Computed values

Q: What does PET-OMat-S (machine-learned potential) give for Na2PbNP (space group P4/mmm)?
A: The E$_f$ is 0.28 eV atom⁻¹.

Task: estimate the AM05 result for TiNiGe2 (space group Pmn21).
Answer: E$_f$ -0.41 eV atom⁻¹

Task: estimate the PBEsol result for KScTi$_2$O$_6$ (space group Amm2).
Answer: E$_f$ -3.00 eV atom⁻¹

Q: What does SevenNet-l3i5 (machine-learned potential) give for Ni3As (space group P63/mmc)?
A: The E$_f$ is -0.16 eV atom⁻¹.

Q: What does MACE-MPA-0 (machine-learned potential) give for PdP2 (space group C2/c)?
A: The E$_f$ is -0.44 eV atom⁻¹.

Q: What does PBE+U give for Eu$_6$Zn$_{23}$Sb (space group Fm$\bar{3}$m)?
A: The E$_f$ is -0.22 eV atom⁻¹.

Task: estimate the PBEsol result for ordered BaZr$_{0.5}$Ti$_{0.5}$O$_3$ (space group Fm$\bar{3}$m).
Answer: E$_f$ -3.34 eV atom⁻¹

Q: What does PBEsol give for Li$_4$Sb$_3$Br$_3$ (space group Cm)?
A: The E$_f$ is -0.84 eV atom⁻¹.

Q: What does SCAN give for Pb2SbVO6 (space group Amm2) (remark: doubtful: it includes the strain energy of another functional's geometry)?
A: The E$_f$ is -1.74 eV atom⁻¹.

Task: estimate the PBE result for ferroelectric lithium tantalate (space group R3c).
Answer: E$_f$ -2.79 eV atom⁻¹
Experiment gives it a formation enthalpy of -1419.2 kJ/mol (hexagonal, 298 K).

Task: estimate the LDA result for HfSTe (space group P6$_3$mc).
Answer: E$_f$ -1.19 eV atom⁻¹

Task: estimate the PBEsol result for TaReSe3Te (space group P3m1) (remark: doubtful: it includes the strain energy of another functional's geometry).
Answer: E$_f$ -0.34 eV atom⁻¹